First-principles data

Rh (Fm-3m), Mn-O pair (Mn on Rh's site and interstitial O), 108-site supercell | DFT (r2SCAN) | Mn-O distance (in the most stable configuration found) 1.81 Å